Calculated properties

Ba6Sn2P (P21/c) / r²SCAN / elastic modulus c11 23.6 GPa / elastic modulus c12 13.2 GPa / elastic modulus c13 11.7 GPa / elastic modulus c22 23.9 GPa / elastic modulus c23 12.1 GPa / elastic modulus c33 26.6 GPa